Calculated properties

titanium nitride (Ti4N5) (space group I4/m, tetragonal), (100) facet, 9.9 Å film; DFT (r2SCAN); density of states within about 0.2 eV of the Fermi level 0.183 states/eV per atom